{"formula": "O6Sn2Th", "sg": "C2/m", "xc": "r²SCAN", "density ρ [g/cc]": 7.21, "decomposition energy (negative if stable) [meV per atom]": 80, "E_coh [eV per atom]": 5.84}
{"formula": "MnN3Ni8Zn3", "sg": "P4/mmm", "xc": "r²SCAN", "density ρ [g/cc]": 8.02, "decomposition energy (negative if stable) [meV per atom]": 31, "E_coh [eV per atom]": 4.15, "DOS(EF) [per eV per atom]": 0.49}
{"formula": "Al3U", "sg": "I4/mmm", "xc": "r²SCAN", "density ρ [g/cc]": 6.70, "decomposition energy (negative if stable) [meV per atom]": 209, "E_coh [eV per atom]": 4.13, "DOS(EF) [per eV per atom]": 0.66, "measured": "Al3U (Pm-3m): density = 6.72 g/cm³ (X-ray density)"}
{"formula": "Ge7Si", "sg": "R3m", "xc": "r²SCAN", "density ρ [g/cc]": 4.96, "decomposition energy (negative if stable) [meV per atom]": 5, "E_coh [eV per atom]": 3.97}
{"formula": "Ag11BeMg4", "sg": "I4/mmm", "xc": "r²SCAN", "density ρ [g/cc]": 7.91, "decomposition energy (negative if stable) [meV per atom]": 63, "E_coh [eV per atom]": 2.70, "DOS(EF) [per eV per atom]": 0.26}
{"formula": "As4Cs3IO12Ta2", "sg": "R-3", "xc": "r²SCAN", "density ρ [g/cc]": 4.88, "decomposition energy (negative if stable) [meV per atom]": 55, "E_coh [eV per atom]": 4.96}
{"formula": "IrPt3V2W2", "sg": "I-4m2", "xc": "r²SCAN", "density ρ [g/cc]": 17.84, "decomposition energy (negative if stable) [meV per atom]": 56, "E_coh [eV per atom]": 6.59, "DOS(EF) [per eV per atom]": 0.46}
{"formula": "Hf2In", "sg": "P6_3/mmc", "xc": "r²SCAN", "density ρ [g/cc]": 12.11, "decomposition energy (negative if stable) [meV per atom]": 45, "E_coh [eV per atom]": 5.22, "DOS(EF) [per eV per atom]": 1.02}